Computed values

hexagonal RbPb2AsBr2 (P-6m2, hexagonal), (11-20)-oriented surface, 6.4-Å-thick slab by HSEsol -> CBM depth below vacuum 3.82 eV